DFT results

At the r2SCAN+U level, cubic perovskite potassium manganese chloride shows an ε<sub>misfit</sub> for the best simple lattice match to Ni(001) without symmetry breaking of 2.1 %.
At the r2SCAN+U level, Mn2OCl4 (I41/amd) shows an ε<sub>misfit</sub> for the best simple lattice match to Ni(001) without symmetry breaking of 0.1 %.
At the r2SCAN+U level, K3Mn2Cl7 (I4/mmm) shows an ε<sub>misfit</sub> for the best simple lattice match to Ni(001) without symmetry breaking of 2.1 %.